{"formula": "short-circuited W(110)/Hf0.5Zr0.5O2(001)/W(110) capacitor with a polar Pca2_1 film", "case": "8 cation planes thick, ordered alloy, bcc W strained to fit the film, abrupt single-domain model, polarization counted from cubic fluorite, with 1/2 O removed for each outermost cation at its top interface, polarized toward the top interface", "xc": "PBEsol with a finer k-mesh on r²SCAN+rVV10 geometries", "remark": "the same calculation in HSE06 missed its lab check", "E_C − E_F at the interface that the polarisation points towards [eV]": 0.97}